{"compound": "unsupported 8-cation-layer (011) slab cleaved from ferroelectric o-HfO₂ (Pca21)", "system": "polarization along c, 1 NH₂⁻ adsorbed on the positive surface and 1 H⁺ on the negative surface per 37 Å² cell", "method": "one-shot HSE06 on r2SCAN+rVV10 orbitals and geometries", "remark": "this method missed its lab check; sensitive to the arrangement of H; the k-mesh can miss a band edge", "ionization energy (IE) from the bulk VBM at the face with positive polarization charge [eV]": 7.91, "E_vac − E_VBM(bulk) at the negative polar surface [eV]": 6.95}
{"compound": "reaction N₂H₄* + O* → NH₂NH* + OH* on the Mo(110) surface", "method": "r2SCAN+rVV10//rev-vdW-DF2", "remark": "not checked against measurements", "reaction energy E_rxn, non-interacting separate adsorbates [eV]": -0.17}
{"compound": "BH3 adsorbed on hydroxylated α-Al2O3(0001), with 15.3 bridging OH per nm²", "system": "coverage 0.73 per nm², intact", "method": "HSE06-D3//r2SCAN+rVV10", "remark": "not checked against measurements", "E_ads (vs. ½ B₂H₆) [eV]": -0.65}
{"compound": "amorphous InGaZnO₄ with a low mass density of 4.75 g cm⁻³", "system": "O atom (bonded to 2 In and 2 Zn; 2.64 Å from the defect) at an O vacancy holding one H (charge +1; as H on metal; the missing O was bonded to 3 In; nearest metals In at 1.9 Å, In at 2.1 Å, In at 2.1 Å, Zn at 3.2 Å and Zn at 3.4 Å)", "method": "DFT (r2SCAN)", "remark": "such values missed their lab check; a learned potential made the glass", "¹⁷O NMR quadrupolar coupling parameter C_Q [MHz]": -1.23, "quadrupolar asymmetry": 0.49}
{"compound": "adsorbate-free In₂O₃(111) (bixbyite)", "system": "reaction In(CH3COO)2* + CH3COOH(g) → In(CH3COO)3* + H* (on O) at a top In atom (originally bonded to 5 O), surface area of 1.78 nm² per cell", "method": "ωB97M-V//r2SCAN+rVV10", "remark": "not checked against measurements; a state may be metastable", "ΔE_rxn for the ligand-uptake step [eV]": -1.62}
{"compound": "*CH₂ → *CH + *H on t-WSi₂(112) (tetragonal phase, Si-terminated)", "method": "harmonic transition-state theory on RPBE//rev-vdW-DF2", "remark": "the surface itself rearranges", "log10 of the forward rate constant in s⁻¹ at 200 °C": 5.6, "log10 of the forward rate constant in s⁻¹ at 300 °C": 6.9, "log10 of the forward rate constant in s⁻¹ at 400 °C": 7.9, "log10 of the reverse reaction rate per site in s⁻¹ at unit coverages and 300 °C": 3.5}
{"compound": "the reaction tmeda* → CH3N(CH2)CH2CH2N(CH3)CH3* + H* on Al/Ni-terminated NiAl(110)", "system": "tmeda: tetramethylethylenediamine", "method": "harmonic transition-state theory on RPBE//rev-vdW-DF2", "remark": "the reactant is unbound in this method, so this means little", "log10 of the forward rate constant in s⁻¹ at 200 °C": -1.2, "log10 of the forward rate constant in s⁻¹ at 300 °C": 1.2, "log10 of the forward rate constant in s⁻¹ at 400 °C": 3.0}
{"compound": "the gas-phase dissociative ionization e⁻ + B(SiCl3)Cl2 → B(SiCl3)Cl⁺ + Cl + 2 e⁻", "method": "CCSD(T)//ωB97X-D3(BJ)", "remark": "not checked against measurements", "thermodynamic energy threshold E_thr at 0 K [eV]": 12.27}